Computed values

single-silanol-terminated (101) surface of α-cristobalite SiO2 with a hydroxyl density of 4.9 nm⁻², etch step (*NH)Si(CH3)3 + HCl(g) → *NH2 + SiCl(CH3)3(g) (HCl breaking the last Si-N back bond), 1.63 nm² slab model by r2SCAN+rVV10 (remark: this method missed its lab check on barriers; a higher saddle may lie on the way; the saddle covers only a later part of the step) → activation energy Ea with respect to the adsorbed reactant state 1.09 eV, TS energy relative to isolated reactants 0.15 eV